Formula  Space group  Case  Method  Bulk modulus [GPa]
rhombohedral gallium aluminum nitride (GaAlN2)  R-3m  -0.8% [0001] uniaxial strain  DFT (PBEsol)  255